Simulation summary

| Formula | Symmetry | Functional | Computed band gap [eV] |
|---|---|---|---|
| tetragonal InAlPSb | P-4m2 | B3LYP | 1.20 |